DFT results

Formula & Theory & Remark & Closest Co(ads)–Al(surf) contact [Å] & Shortest adsorbate-surface Co-Co bond length [Å] & Closest N(ads)–Al(surf) contact [Å] & Closest Cl(ads)–Co(surf) contact [Å] & Closest Cl(ads)–Al(surf) contact [Å] & Co–N bond length in the adsorbate [Å] \\
\hline
Co(CH$_3$N(CH$_3$)CH$_2$CHN(CH$_3$)CH$_3$)Cl$_2$ adsorbed on CoAl(110) terminated by both Al and Co atoms & rev-vdW-DF2 & some starts fell apart, so it may be short-lived & 2.40 & 2.43 & 2.45 & 2.29 & 2.46 & 1.96 \\